When NpAs₂ (neptunium diarsenide) [No. 129] is calculated with PBE, the theoretical density is 10.07 g/cm3, the ΔE vs. competing phases is -64 meV atom⁻¹, the E_coh is 4.27 eV per atom and the DOS at EF is 1.36 per eV per atom.